Simulation summary

With r2SCAN meta-GGA, we obtain for a neutral N vacancy in Zr2GaN [P63/mmc] a change in total supercell magnetisation on introducing a vacancy of 0.00 Bohr magnetons.